Computed values

Crystal  Space group  System  Method  Remark  Result
Ba<sub>3</sub>Ge<sub>6</sub>O<sub>9</sub>N<sub>4</sub>  P3, no. 143  -  r2SCAN meta-GGA  signs depend on the cell's orientation  electronic contribution to the electro-optic coefficient r51 0.07 pm/V; electronic contribution to the electro-optic coefficient r41 0.00 pm/V; electronic contribution to the electro-optic coefficient r33 0.17 pm/V; electronic contribution to the electro-optic coefficient r22 0.17 pm/V; electronic contribution to the electro-optic coefficient r13 0.07 pm/V; electronic contribution to the electro-optic coefficient r11 -0.20 pm/V
keutschite (AgCu<sub>2</sub>AsS<sub>4</sub>)  -  -  r2SCAN meta-GGA  -  highest infrared-active longitudinal optical mode frequency 357 cm^-1
CaCdSn  P-62m, no. 189  mobile electrons  HSE06 with spin–orbit coupling  -  thermopower at 600 K for a doping level of 1e+18 cm⁻³ -90 uV/K; thermopower at 600 K for a doping level of 1e+19 cm⁻³ -92 uV/K; thermopower at 600 K for a doping level of 1e+20 cm⁻³ -98 uV/K; thermopower at 600 K for a doping level of 1e+21 cm⁻³ -59 uV/K
RhSbP  P21/c  holes  HSE06 with spin–orbit coupling  -  maximum PF/τ at 300 K 19 ×10¹⁰ W/(m K² s); maximum PF/τ at 600 K 56 ×10¹⁰ W/(m K² s); maximum PF/τ at 900 K 89 ×10¹⁰ W/(m K² s)